Computed values

| Crystal | System | Theory | Remark | C_Q(⁶⁷Zn) [MHz] | η (EFG) |
|---|---|---|---|---|---|
| low-density a-InGaZnO₄ model with ρ = 5.24 g·cm⁻³ | Zn atom (bonded to 3 O; to 4 O without the defect; 2.92 Å from the defect) at an O vacancy (charge 0; the missing O was bonded to 1 In and 2 Zn; nearest metals In at 1.7 Å, Zn at 1.7 Å, Zn at 2.9 Å, Ga at 3.1 Å and Ga at 3.3 Å) | r2SCAN meta-GGA | such values missed their lab check; a learned potential made the glass | 52.3 | 0.14 |